Computed values

gas-phase dissociative electron attachment e⁻ + EtSH → CH2SH⁻ + CH3, parent molecule: ethanethiol; PBE0-D3(BJ)//ωB97X-D3(BJ) (remark: not checked against measurements); E_th (thermochemical, 0 K) 2.99 eV
amorphous phase of In-Ga-Zn-O with 1:3:2 cation stoichiometry, Ga atom (bonded to 4 O; 3.94 Å from the defect) at an O vacancy holding one H (charge -1; as H on metal; the missing O was bonded to 2 In, 1 Ga and 1 Zn; nearest metals In at 2.0 Å, In at 2.2 Å, Ga at 2.2 Å, Zn at 2.3 Å and Ga at 3.5 Å); DFT (r2SCAN) (remark: not checked against measurements; a learned potential made the glass; metals trap two of the electrons, and in HSE06 such forms are almost never as stable as charge +1; without the cell's charged background, about 0.2 eV higher per unit of positive charge; with the core hole its sign may differ); Ga 1s BE shift (initial state only) vs. mean Ga BE of the defect-free film -0.42 eV; initial-state Ga 1s core-level shift (CLS) from the same atom's binding energy in the pristine structure -0.02 eV
gas-phase dissociative ionization e⁻ + VCl3(SMe) → VCl3 + SMe⁺ + 2 e⁻; r2SCAN-D4//ωB97X-D3(BJ) (remark: not checked against measurements); E_th (thermochemical, 0 K) 11.70 eV
aqueous cleavage of the Al-O bond of Al(OH)2(H2O)-OSi(OH)3 (a cluster model of a silicate of Al) by HF2⁻ with NH4⁺, extra explicit H2O: 3, etchant: 1 mol/L, preassociated, pathway: metal binds incoming ligand first; ωB97M-V/SMD//B3LYP-D4 (remark: this method missed its lab check; includes the metal's uptake of water; the metal may hold too few waters; forms with a further bridge, which can be much lower, were left out); ΔG_RC relative to isolated reactants (T = 25 °C) -15.2 kJ mol⁻¹; Gibbs free energy of the first transition state (Al-F bond formation and H transfer) relative to the separated reactants at 25 °C 4.6 kJ mol⁻¹; free energy of intermediate 1 (bond not yet cleaved, new ligand other than water bound to the metal) at 25 °C with respect to the separated reactants -47.4 kJ mol⁻¹; ΔG(separated reactants → transition state 2) for forming the Al–F bond at 25 °C -25.3 kJ mol⁻¹; ΔG of the second intermediate vs. separated reactants (bond intact, new ligand other than H2O on the metal, 25 °C) -84.7 kJ mol⁻¹; Gibbs free energy of TS3 (H transfer) relative to the separated reactants at 25 °C -27.1 kJ mol⁻¹
AlAs (space group F-43m), tellurium on an arsenic site at an antiphase domain boundary lying on (110), after in-plane rigid-body translation from the ideal configuration, in the +1 charge state; HSE06 on r2SCAN geometries (remark: not checked against measurements; the reference site may not be converged); E_seg at the site nearest the fault plane, negative for binding 0.162 eV; ΔE_seg (most favorable site near the fault, negative = segregation favored) 0.000 eV
m-HfO2, Ca_Hf, ground-state structure at each charge state q; hybrid DFT (HSE06) (remark: not checked against measurements); relaxation volume ΔV_rel of the -2 charge state, Fermi energy at the valence band edge 8.7 Å³; relaxation volume of the defect with charge -2, electron chemical potential at the CBM 8.6 Å³; formation energy shift per percent of tensile biaxial (001) strain, q = -2, at E_F = E_V -222 meV/%; dE^f/dε under [100] uniaxial tension, charge state -2, E_F = E_V -127 meV/%
wurtzite AlN alloyed with Ca and Si at 8.33% and 8.33% of the cation sites, respectively, (0001) layer biaxially strained by +1%, one quasi-random Al40Ca4Si4N48 structure, one polar domain; r2SCAN+rVV10 (remark: this method missed its lab check); effective d33 of a film clamped by its substrate, along the film normal 5.55 pm/V
CuAu3 (space group Pm-3m), (001) top surface, current in that plane and perpendicular to [100], single crystal with fully diffuse surfaces; r2SCAN + a Boltzmann size-effect model (remark: not checked against measurements; its bulk resistivity comes from a calculation that missed its lab check); line resistivity at 295 K (5 nm CD, aspect ratio 1) 26.0 μΩ·cm; line resistivity at 295 K (10 nm CD, aspect ratio 1) 15.4 μΩ·cm; line resistivity at 295 K (20 nm CD, aspect ratio 1) 10.0 μΩ·cm
Ir (space group Fm-3m), free-standing 0.67 nm thick (111) film, 3 atomic layers, with 7.8 F atoms/nm² adsorbed in an ordered layer on the top face; PBEsol on rescaled r2SCAN geometries (remark: not checked against measurements); E_ads per F atom (vs. ½ F2, negative = exothermic, ZPE excluded) -2.45 eV
beta-Si3N4 (space group P63/m), C on Si's site next to O on N's site, charge -2, spin 1/2, on the N site with 3 Si at a mean 1.74 Å, about C1 symmetry, nucleus: C with 2 N at 1.45 to 1.46 Å and 1 Si at 1.95 Å, part of the defect and with the most spin; hybrid DFT (HSE06); smallest-magnitude principal component of the carbon-13 HFC tensor 99.5 MHz; A(¹³C) principal value (second largest in magnitude) 100 MHz; ¹³C hyperfine principal value A_zz (largest in magnitude) 330 MHz; core-polarization correction to the ¹³C Fermi-contact hyperfine coupling -88.9 MHz
reaction AlH3(N(CH3)3)* → AlH2(N(CH3)3)* + H* on Al/Sc-terminated Al3Sc(111) precovered with 10.3 Sc per nm², 1.16 nm² surface supercell; r2SCAN+rVV10//rev-vdW-DF2 (remark: the same calculation in rev-vdW-DF2 missed its lab check on clean surfaces' barriers; may include the slab's own magnetism; it may split as it lands; the saddle has no imaginary mode on a rigid slab); activation barrier relative to the adsorbed reactant 0.10 eV
amorphous InGaZnO4 with a low mass density of 4.75 g cm⁻³, In atom (bonded to 4 O; 3.58 Å from the defect) at interstitial H (charge -1; as H on metal; nearest metals Zn at 1.7 Å, In at 1.9 Å, In at 3.4 Å, Zn at 3.5 Å and Ga at 3.5 Å); LAK on r2SCAN geometries (remark: such values missed their lab check, which had only other elements; a learned potential made the glass; usually not the lowest form at this charge; includes a lasting rearrangement of the glass); quadrupole coupling constant C_Q of ¹¹⁵In -296 MHz
an O vacancy near the interface of Al2O3 on Al0.25Ga0.75N(0001), 0.8 Å into the amorphous Al2O3 from interface 1, the Ga face, (0001), of Al0.25Ga0.75N against Al2O3, total charge 0, reaction: the O vacancy + H2 → 2 H on its cations; r2SCAN+rVV10 (remark: one path at one site in one model; an end point may not be fully relaxed; the path dips below its end; the products have a lower arrangement; not checked against measurements); reaction energy, ΔE -0.28 eV
bare alpha-Al2O3 (0001), surface Al atom (bonded to 3 O, and to N of the adsorbate; 0.4 Å above the adsorbate-free surface's top heavy atom) beside intact adsorbed SiMe3(NHSiMe3), θ = 0.73 nm⁻²; r2SCAN ΔSCF on r2SCAN+rVV10 geometries (remark: its lab check passed, but had no case like this); XPS chemical shift of Al 2p3/2 from the substrate component -0.31 eV; ΔBE_initial(Al 2p3/2) vs. substrate peak -0.52 eV; final-state contribution to the Al 2p3/2 core-level shift relative to the substrate peak 0.21 eV
gaseous Si(O)HBr⁺, doublet, cation of: bromohydridooxosilicon; ωB97X-D3(BJ) (remark: the ion is at best metastable); ZPVE 0.328 eV
La on Mo's site in a stack of amorphous SiO2 between Mo(110) electrodes with 1.8 more O per nm², 1.6 Å from the electrode's outer plane at interface 1, at a site bonded to 6 Mo + 2 O, 8.9×10¹³ per cm²; LAK (remark: one site in one model; the defect moves or rebonds away from this site; includes a wider rearrangement of the stack; only its sign was checked against measurements); change in n-type Schottky barrier height, ΔSBH_n (positive with rising EWF) -0.59 eV
pristine W(110), reaction Mo(PhEt)2 → C16H19Mo* + H* (by C-H scission; Mo(PhEt)2 = bis(ethylbenzene)molybdenum) at a full inhibitor layer of aniline (bound by aniline → C6H6N* + ½ H2; 2.0 per nm²), less one molecule per cell,, 1.48 nm² surface unit cell; r2SCAN+rVV10 (remark: not checked against measurements; a structure isn't fully relaxed); E_TS relative to the separated reactants -3.15 eV; shift of the transition-state energy by the inhibitor, inhibited less uninhibited surface, each at its best site 0.75 eV; reaction energy from the separated reactants to the adsorbed products -3.59 eV
amorphous SiO2 with 4.1×10¹⁴ OH/cm², reaction [C2H3O2]* + Mo(cht)(CO)3 → [C2H3O2]Mo(cht)(CO)2* + CO (Mo(cht)(CO)3 = tricarbonyl(cycloheptatriene)molybdenum) at a full inhibitor layer of acetic acid (bound by AcOH + OH* → C2H3O2* + H2O; 3.4 per nm²), less one molecule per cell,, A = 1.45 nm², P = 10 Pa; transition-state theory on HSE06-D3(BJ)//r2SCAN+rVV10 (remark: not checked against measurements; an unconfirmed saddle; one patch of a glass that a learned potential made; the slab has a lower form; with estimated vibrations); log10 of the net turnover frequency in s⁻¹ at 150 °C, neglecting competing reactions -12.7; log10 of the net turnover frequency in s⁻¹ at 250 °C, neglecting competing reactions -10.5; log10 of the net turnover frequency in s⁻¹ at 350 °C, neglecting competing reactions -8.9
polar Pca2₁ phase of ZrO2 with 3.12 cat.% Ga and 3.12 cat.% Nb, fully relaxed, single Zr30GaNbO64 SQS; DFT-PBEsol (remark: not checked against measurements); calculated band gap (counting any defect levels) 3.1 eV
diamond cubic Si, C_Si–Te_Si pair, q = 0, C3v; RPBE at r2SCAN's lattice; mean bond length d_C–Si from the defect C to its 3 nearest Si atoms (64-atom host supercell, 1×1×1 k-mesh) 1.891 angstrom
clean Si(001)-(2×1) surface with Ge as the topmost atomic layer, reaction Ga (adatom) + Ge (top layer) → Ga (top layer) + Ge (adatom) (an adatom's exchange into the top layer), surface cell area 2.36 nm²; r2SCAN+rVV10; ΔE_ZPE of activation -0.01 eV; ZPE contribution to the reaction energy ΔE 0.00 eV
additional sodium atom in the amorphous W4N matrix, relaxation started from the biggest holes in the network, averaged over sites; RPBE on r2SCAN geometries (remark: the same calculation in r2SCAN missed its lab check; a learned potential made the glass; the glass settled further at some sites; single hops understate the barrier to diffusion); E_m of the easiest single hop 2.21 eV; E_sol at the saddle point of the easiest hop, referenced to bulk Na 5.05 eV
gas-phase dissociative ionization e⁻ + TiCl(OMe) → TiCl + OCH3⁺ (rearranged) + 2 e⁻; B2GP-PLYP-D3(BJ)//ωB97X-D3(BJ) (remark: not checked against measurements); E_th (thermochemical, 0 K) 12.12 eV
P21/c ZrO2 with 3.12% of the cations replaced by Y and 3.12% by Nb, fully relaxed, single Zr30YNbO64 SQS; DFT-PBEsol (remark: not checked against measurements); calculated band gap (counting any defect levels) 3.1 eV
second intermediate in the aqueous cleavage of the Sn-O bond of Sn(OH)3-OSi(OH)3 (a cluster model of a silicate of Sn) by H3PO4, 3 further explicit waters, etchant at 1 mol/L, a path on which the metal first binds the new group; at this point: with the bond whole and a new group other than water on the metal; B3LYP-D4/C-PCM; Sn–O distance to the leaving group 2.233 angstrom
pseudomorphic Cu on fcc Co(111); RPBE (remark: the same calculation in r2SCAN+rVV10 missed its lab check on wetting); ΔE per atom for adding monolayer 1 from unstrained bulk metal (< 0 for wetting) -0.11 eV; differential formation energy per atom of monolayer 2 (reference: unstrained bulk metal) 0.00 eV; differential formation energy per atom of monolayer 3 (reference: unstrained bulk metal) 0.01 eV; excess surface energy of the monolayer-covered substrate over the bare substrate, bulk-metal reference -0.32 J/m2; −E_ads per atom for the first monolayer, relative to free atoms (positive = bound) 3.15 eV; energy change per atom on swapping the first monolayer with the substrate's outermost layer 0.43 eV
reaction SrF(g) → Sr(g) + F(g); ωB97M-V//ωB97X-D3(BJ) (remark: not checked against measurements); bond dissociation energy at 0 K 5.39 eV
cyclo[C(CH2CH3)(O)CHCHCHCHCH](ads) + O(ads) → cyclo[C(CH2CH3)(O)CCHCHCHCH](ads) + OH(ads) on Mo(321); rev-vdW-DF2; C-H bond length in the transition state (breaking bond) 1.56 angstrom; transition-state H–O distance for the bond being formed 1.18 angstrom; magnitude of the imaginary frequency at the transition state in the rigid-slab approximation 1365 cm-1; net charge on the adsorbate at the saddle point (Bader partitioning) -2.34 e; ZPVE correction to the forward barrier height -0.12 eV
one Cd atom on free-standing graphene with a divacancy whose 4 rim atoms each carry one H; HSE06+rVV10 on r2SCAN+rVV10 geometries (remark: not checked against measurements); out-of-plane migration barrier through the layer from the landing site 4.04 eV
the gas-phase dissociative ionization e⁻ + MoCl3(NMe2) → MoCl2(NMe2) + Cl⁺ + 2 e⁻; B2GP-PLYP-D3(BJ)//ωB97X-D3(BJ) (remark: not checked against measurements); E_th (thermochemical, 0 K) 16.40 eV
gas-phase reaction SnH3(nPr) → SnH2 + C3H8; transition-state theory on r2SCAN-D4//PBE0-D3(BJ) (remark: not checked against measurements); log10 k_uni (s⁻¹) in the high-pressure limit at 200 °C -8.9; log10 k_uni (s⁻¹) in the high-pressure limit at 300 °C -5.0; log10 k_uni (s⁻¹) in the high-pressure limit at 400 °C -2.2
CpH adsorbed on N-terminated ε-TaN(10-11); detailed balance with unit sticking on optB88-vdW//rev-vdW-DF2 (remark: the same calculation in rev-vdW-DF2 missed its lab check on binding energies); log10(k_des/s⁻¹) at 200 °C -9.3; log10(k_des/s⁻¹) at 300 °C -4.4; log10(k_des/s⁻¹) at 400 °C -1.1